Ba5P9 (space group Fdd2) by r2SCAN+rVV10 => states at the Fermi level per eV per atom of its element (Ba 5d) 0.13, states at the Fermi level per eV per atom of its element (P 3p) 0.21
Cs2SrHgCl6 (space group Fm-3m) by r2SCAN+rVV10 => field gradient Vzz (Cs) 0.00 ×10²¹ V/m², field gradient Vzz (Sr) 0.00 ×10²¹ V/m², field gradient Vzz (Hg) 0.00 ×10²¹ V/m², field gradient Vzz (Cl) 8.41 ×10²¹ V/m², field gradient's asymmetry (Cl) 0.00, quadrupole coupling size (Cl) 16.6 MHz
Ba3Sc2O7 (space group I4/mmm) by DFT (r2SCAN) => absorption of a small sphere in water (400 to 700 nm) 4.0 μm²/μm³, absorption of a small sphere in water (700 to 1350 nm) 24 μm²/μm³
ScFeGa (space group Amm2) by DFT (r2SCAN) => mean Bader charge (Sc) 1.44 e, mean Bader charge (Fe) -0.65 e, mean Bader charge (Ga) -0.79 e
CaAgGe (space group Imm2, #44) by DFT (r2SCAN) => plasma frequency 3.13 eV, rms Fermi velocity 5.16 ×10⁵ m/s, resistivity times mean free path 29.8 ×10⁻¹⁶ Ω m², lowest plasma frequency 2.95 eV, highest plasma frequency 3.34 eV, resistivity times mean free path along best axis 21.3 ×10⁻¹⁶ Ω m²
K<sub>3</sub>AgCo<sub>2</sub>Cl<sub>8</sub> (space group P-3m1, #164) by hybrid DFT (HSE06) => sizes of the largest moments within atomic spheres (Co) 2.56 μB
Ca<sub>11</sub>Sb<sub>10</sub> (space group I4/mmm, #139) by r2SCAN+rVV10 => states at the Fermi level per eV per atom of its element (Ca 3d) 0.11, states at the Fermi level per eV per atom of its element (Sb 5s) 0.026, states at the Fermi level per eV per atom of its element (Sb 5p) 0.33
LaYZnAl (space group F-43m, #216) by DFT (r2SCAN) => plasma frequency 3.20 eV, rms Fermi velocity 3.81 ×10⁵ m/s, resistivity times mean free path 19.9 ×10⁻¹⁶ Ω m²
BaCaSn (space group P-62m), 119Sn Mössbauer spectrum by DFT (r2SCAN) => mean isomer shift against CaSnO3 or SnO2 1.82 mm/s
1T-palladium diselenide (space group P-3m1, #164) by r2SCAN+rVV10 => width of hyperbolic range 0.00 eV, mean interband ε2 from 800 to 2500 nm 46
Ni<sub>3</sub>PtZn<sub>4</sub> (space group Pmmm, #47) by DFT (r2SCAN) => bulk modulus 175 GPa
K<sub>2</sub>CuH<sub>2</sub>F<sub>8</sub> (space group P2<sub>1</sub>/c, #14) by DFT (r2SCAN) => bulk modulus 19 GPa
Y<sub>2</sub>Ru<sub>3</sub>Ga<sub>4</sub> (space group Fmmm, #69) by DFT (r2SCAN) => mean Bader charge (Y) 1.63 e, mean Bader charge (Ru) -0.75 e, mean Bader charge (Ga) -0.26 e
ZrNbB<sub>4</sub> (space group P6/mmm, #191) by DFT (r2SCAN) => mean Bader charge (Zr) 1.61 e, mean Bader charge (Nb) 1.44 e, mean Bader charge (B) -0.76 e
Fe<sub>5</sub>O<sub>7</sub>F<sub>3</sub> (space group Pmn2<sub>1</sub>, #31) by r2SCAN+U => electrons per atom (filled shells, Fe 3d) 5.6, band centre from the valence band top (filled shells, Fe 3d) -5.69 eV, electrons per atom (filled shells, O 2p) 5.0, band centre from the valence band top (filled shells, O 2p) -2.76 eV, electrons per atom (filled shells, F 2p) 5.7, band centre from the valence band top (filled shells, F 2p) -4.46 eV
Cs<sub>4</sub>MnCl<sub>6</sub> (space group Cc, #9) by r2SCAN+U+rVV10 => mean Bader basin volume (Cs) 38.5 Å³, mean Bader basin volume (Mn) 13.3 Å³, mean Bader basin volume (Cl) 36.2 Å³
Ag<sub>2</sub>TeO<sub>4</sub> (silver tellurate) (space group Fddd, #70) by DFT (r2SCAN) => absorption of a small sphere in water (400 to 700 nm) 10 μm²/μm³, absorption of a small sphere in water (700 to 1350 nm) 2.6 μm²/μm³
Sr<sub>2</sub>HfO<sub>4</sub> (space group P4<sub>2</sub>/ncm, #138) by r2SCAN shifted to the HSE06 gap => onset of direct absorption at 1 per μm 5.86 eV, calculated onset above band gap 0.45 eV, onset of direct absorption at 10 per μm 6.33 eV, direct absorption at 589 nm 0.00 per μm, efficiency of an ideal solar cell 0.5 μm thick by direct absorption 0.0 %
MgSO3·6H2O (space group R3) by hybrid DFT (HSE06) => calculated least direct gap 6.79 eV, calculated band gap with spin-orbit coupling 6.58 eV
La2Ir3CuSn4 (space group P-4m2) by DFT (r2SCAN) => mean Bader charge (La) 1.63 e, mean Bader charge (Ir) -1.48 e, mean Bader charge (Cu) -0.20 e, mean Bader charge (Sn) 0.34 e
ScF<sub>3</sub> (scandium fluoride) (space group P6/mmm, #191) by hybrid DFT (HSE06) => calculated band gap 8.8 eV
TaMo5 (space group C2/m) by DFT (r2SCAN) => states at the Fermi level per eV per atom of its element (Ta 5d) 0.35, states at the Fermi level per eV per atom of its element (Mo 4d) 0.41
Sc<sub>2</sub>Rh<sub>6</sub>B (space group Fm-3m, #225) by DFT (r2SCAN) (remark: metallic, and in good metals electrons carry most of the heat) => electronic thermal conductivity by Wiedemann Franz at 300 K 62 W/(m K), bulk over shear modulus 2.13, longitudinal sound speed 6.07 km/s, transverse sound speed 3.26 km/s, mean sound speed 3.64 km/s, Debye temperature 450 K, minimum lattice thermal conductivity 1.2 W/(m K)
Hf6RhGa2 (space group P-62m) by DFT (r2SCAN) => mean Bader basin volume (Hf) 17.7 Å³, mean Bader basin volume (Rh) 24.0 Å³, mean Bader basin volume (Ga) 23.1 Å³
Aurivillius-phase Bi<sub>2</sub>W<sub>2</sub>O<sub>9</sub> (space group Pbcn, #60) by hybrid DFT (HSE06) => calculated band gap 3.6 eV; vs experiment: Bi2W2O9 (aurivillius-like): band gap = 3.0 eV
Sr<sub>2</sub>Cu<sub>4</sub>SnSb<sub>3</sub> (space group P-4m2, #115), 119Sn Mössbauer resonance by DFT (r2SCAN) => isomer shift against CaSnO3 or SnO2 (Sn) 2.30 mm/s, quadrupole splitting (Sn) 2.02 mm/s, field gradient Vzz (Sn) -24.4 ×10²¹ V/m², field gradient's asymmetry (Sn) 0.00
Y<sub>2</sub>Ga<sub>6</sub>Al (space group P-3m1, #164) by DFT (r2SCAN) => shear modulus 33.8 GPa, Young's modulus 89.2 GPa, Poisson ratio 0.32, density 6.11 g/cm³, hydrostatic bulk modulus 81.1 GPa, universal anisotropy index 1.8
Ti<sub>4</sub>NbPt<sub>5</sub> (space group P4/mmm, #123) by DFT (r2SCAN) => sizes of spin moments (with spin-orbit coupling, Ti) 0.62 μB
SrLa<sub>5</sub>Zn<sub>6</sub> (space group Cmmm, #65) by DFT (r2SCAN) => states at the Fermi level 0.91 per eV per atom
Sc<sub>6</sub>Co<sub>5</sub>Ni (space group Cmmm, #65) by DFT (r2SCAN) => plasma frequency 4.44 eV, rms Fermi velocity 5.78 ×10⁵ m/s, resistivity times mean free path 15.0 ×10⁻¹⁶ Ω m², lowest plasma frequency 4.34 eV, highest plasma frequency 4.50 eV, resistivity times mean free path along best axis 14.5 ×10⁻¹⁶ Ω m²
CsPd<sub>2</sub>F<sub>5</sub> (space group Imma, #74) by DFT (r2SCAN) => electrons per atom (filled shells, Cs 5p) 6.0, band centre from the valence band top (filled shells, Cs 5p) -7.13 eV, electrons per atom (filled shells, Pd 4d) 8.4, band centre from the valence band top (filled shells, Pd 4d) -2.34 eV, electrons per atom (filled shells, F 2p) 5.6, band centre from the valence band top (filled shells, F 2p) -4.84 eV
CaSnSe<sub>2</sub> (space group P4/mmm, #123) by r2SCAN+rVV10 => states at the Fermi level per eV per atom of its element (Ca 3d) 0.00, states at the Fermi level per eV per atom of its element (Sn 5s) 0.001, states at the Fermi level per eV per atom of its element (Sn 5p) 0.006, states at the Fermi level per eV per atom of its element (Se 4p) 0.001